Calculated properties

## Pd<sub>2</sub>Sr<sub>2</sub>SiGe<sub>5</sub> (space group Amm2)
MS-PBEl results
remark: doubtful: it includes the strain energy of another functional's geometry
E<sub>mix</sub> (ref. SrPdSi<sub>3</sub> and SrPdGe<sub>3</sub>, both I4mm): 8.294 meV/atom

## Ag7Al (space group P4/mmm), Ni substituting for Al, 1 in 4
r²SCAN+rVV10 results
remark: doubtful
substitution energy: 0.89 eV

## Sc<sub>3</sub>C<sub>2</sub>Sb (space group P6<sub>3</sub>/mmc), neutral missing scandium atom (v<sub>Sc</sub>) (6-fold site), 36-atom cell
PBEsol results
remark: doubtful: the average over energy may be far from the value at the Fermi level itself, and can even change the other way
N(E) within ~0.4 eV of E<sub>F</sub>: 0.610 states/eV per atom

## BiSbSe<sub>2</sub>Cl<sub>2</sub> (space group Pm)
rVV10 results
Hill-averaged shear modulus G<sub>H</sub>: 11.76 GPa
E<sub>Hill</sub>: 30.43 GPa
E<sub>mix</sub> (ref. SbSeCl and BiSeCl, both P21/m): -0.836 meV/atom
polycrystalline Poisson's ratio ν (Hill average): 0.294

## NbHf<sub>3</sub>CN<sub>2</sub> (100) surface (space group I4mm), 6.7 Å film
HSE06 results
calculated bandgap: 0.00 eV

## TlVF<sub>2</sub>, (11-20)-oriented film, about 10 Å thick (on the ordered crystal's own axes), with Al for the outermost Tl
r2SCAN results
total magnetic moment per atom: 0.77 μB per atom

## Pt3Pd3Ge2Si (space group P3), neutral Pt vacancy, 27-atom cell
PBEsol results
average outward breathing displacement of the defect's nearest neighbours: -0.100 Å
max. displacement of host atoms: 0.239 Å

## RhHf<sub>5</sub>Sb<sub>2</sub> (101) surface (space group I4/mcm), 9.8 Å film
HSE06 results
N(E) within ~0.2 eV of E<sub>F</sub>: 0.629 states/eV per atom

## CuRhSnSe4 (space group Imma)
r2SCAN results
cell length a: 7.562 Å
unit cell dimension b: 7.583 Å
cell length c: 10.63 Å

## In<sub>2</sub>MnS<sub>2</sub>Se<sub>2</sub> (space group Cm), iron on the manganese site (Fe<sub>Mn</sub>), 1 in 4
PBEsol results
cell length a: 6.882 Å
unit cell dimension b: 4.046 Å
cell length c: 12.06 Å
mean distance between the dopant and its 5 nearest neighbours: 2.416 Å
lattice volume change on a per-atom basis: -0.524 %

## ω-WB<sub>2</sub>
HSE06 results
N(E) within ~0.4 eV of E<sub>F</sub>: 0.212 states/eV per atom

## AgPd<sub>3</sub>Ti<sub>2</sub> (101) surface (space group P4/mmm), 11.0 Å film
MACE-MPA-0 (machine-learned potential) results
γ<sub>surf</sub>: 1.56 J/m^2